Computed values

Formula	Space group	System	Theory	Result
Ti-Zn compound TiZn3	P4/mmm	-	GGA-PBEsol	ρ(300 K) 12.0 uOhm cm
LiAlSe2 (lithium aluminum selenide)	R-3m	-	BEEF-vdW	formation energy from the elements -1.01 eV/atom
β-W	-	-2.4% biaxial strain in the (110) plane	MACE-MPA-0 (machine-learned potential)	strain energy 22.43 meV atom⁻¹; average in-plane stress (σ_xx + σ_yy)/2 (tensile > 0) -9.982 GPa
PtSi2 (platinum silicide)	Fm-3m	-	GGA-PBEsol	volume 15.9 Å³/atom